BiPbPd₂ (Cmc2₁, No. 36) was studied in r2SCAN, where its 4d-projected local density of states at the Fermi level per eV per palladium atom equals 0.21, its 6s-projected local density of states at the Fermi level per eV per lead atom equals 0.055, its 6p-projected local density of states at the Fermi level per eV per lead atom equals 0.37, its 6s-projected local density of states at the Fermi level per eV per bismuth atom equals 0.054 and its 6p-projected local density of states at the Fermi level per eV per bismuth atom equals 0.44.

La4PdAgAu2 (R-3m) was studied in r2SCAN, where its imaginary part of the interband dielectric function at 3 eV equals 7.7 and its imaginary part of the interband dielectric function at 5 eV equals 8.3.

GeInN₂Zr₄ (P6̄m2, No. 187) was studied in r2SCAN, where its 4d-projected local density of states at the Fermi level per eV per zirconium atom equals 0.61, its 5s-projected local density of states at the Fermi level per eV per indium atom equals 0.021, its 5p-projected local density of states at the Fermi level per eV per indium atom equals 0.19, its 4s-projected local density of states at the Fermi level per eV per germanium atom equals 0.018, its 4p-projected local density of states at the Fermi level per eV per germanium atom equals 0.29 and its 2p-projected local density of states at the Fermi level per eV per nitrogen atom equals 0.066.

AsGaO₄ (I4̄, No. 82) was studied in r2SCAN shifted to the HSE06 gap, where its refractive index in the long-wavelength limit equals 1.60, its clamped-ion dielectric permittivity ε(∞) equals 2.55, its real part of the complex refractive index at 589 nm equals 1.62, its static electronic birefringence equals 0.028, its Δn at 589 nm equals 0.029 and its ν_d equals 51.

Within r2SCAN+rVV10, Se₃Sn₂Tl₂ (C2/m, No. 12) is found to have a shortest Sn–Se distance of 2.69 Å and a shortest Tl–Se distance of 3.04 Å.

Within r2SCAN+rVV10, CoPt2Se6 (C2/m) is found to have an imaginary part of the interband dielectric function at 0.5 eV of 23, an imaginary part of the interband dielectric function at 0.75 eV of 11, an imaginary part of the interband dielectric function at 1 eV of 11, an imaginary part of the interband dielectric function at 1.25 eV of 12, an imaginary part of the interband dielectric function at 1.5 eV of 15 and an imaginary part of the interband dielectric function at 2 eV of 14.

Ca₂InSi₂ (Cmmm, No. 65) was studied in r2SCAN, where its Bader volume averaged over Ca sites equals 14.8 Å³, its Bader volume averaged over In sites equals 38.1 Å³ and its Bader volume averaged over Si sites equals 26.2 Å³.

Rb2NaNiF6 (I4/mmm) was studied in r2SCAN+U shifted to the HSE06 gap, where its optical absorption edge at 1 μm⁻¹ (direct transitions only) equals 3.12 eV, its calculated excess of the optical onset over the energy gap equals 0.33 eV, its optical absorption edge at 10 μm⁻¹ (direct transitions only) equals 4.57 eV, its optical absorption coefficient for vertical transitions at a wavelength of 589 nm equals 0.00 per μm and its ideal solar cell efficiency for a 0.5 μm thick absorber with direct absorption only equals 2.8 %.

Within r2SCAN, Co₄Ni₈Pt (C2/m, No. 12) is found to have a bulk modulus B of 218 GPa.

Within r2SCAN, Cu₈Sc₃Zn (R3m, No. 160) is found to have an avg. Bader charge (Sc) of 1.54 e, an avg. Bader charge (Cu) of -0.56 e and an avg. Bader charge (Zn) of -0.11 e.

Within HSE06, AgLaSn (Pnma, No. 62) is found to have a calculated E_g of 0.0 eV.

Within r2SCAN, La2Ni5Cu12 (R-3m) is found to have a closest Ni–Ni contact distance of 2.40 Å, a shortest Ni–Cu distance of 2.42 Å and a shortest La–Ni distance of 2.89 Å.